formula	space group	case	functional	remark	defect formation energy [eV]
MoCs$_{2}$F$_{6}$	P$\bar{3}$m1, No. 164	neutral v$_{Cs}$ center, 27-atom cell, from the pure elements	PBEsol	-	2.8
Al$_{3}$Zn$_{4}$La$_{2}$Si	P$\bar{4}$m2, No. 115	neutral v$_{Al}$ center (5-fold site), 40-atom cell, from the pure elements	r2SCAN	doubtful	1.4
AgPd$_{2}$La$_{3}$	R$\bar{3}$c, No. 167	neutral La$_{Ag}$ center, 24-atom cell, from the pure elements	r²SCAN+D3(BJ)-ATM	-	1.0
ZnCu$_{8}$La$_{3}$	P3m1, No. 156	neutral v$_{La}$ center (next to 12 Cu, 1 La and 3 Zn), 36-atom cell, from the pure elements	PET-OMAD-S (machine-learned potential)	-	1.8
MgIn2SnO6	R3	neutral Mg-on-In antisite (site 2 of 2), 40-atom cell, from the pure elements	r2SCAN	-	0.1
W3Se2Te4	P-6m2	neutral W vacancy (next to 6 Se), 36-atom cell, from the pure elements	r²SCAN+rVV10	-	4.5
Ru$_{2}$NbZr	P4/mmm, No. 123	neutral Nb$_{Ru}$ center, 32-atom cell, from the pure elements	HSE06	doubtful: it includes the strain energy of another functional's geometry	-0.1
ordered Hg$_{0.5}$Zn$_{0.5}$Se$_{0.5}$Te$_{0.5}$	P3m1, No. 156	neutral Te$_{i}$ center, 32-atom cell, from the pure elements	mBEEF	doubtful: it includes the strain energy of another functional's geometry	3.3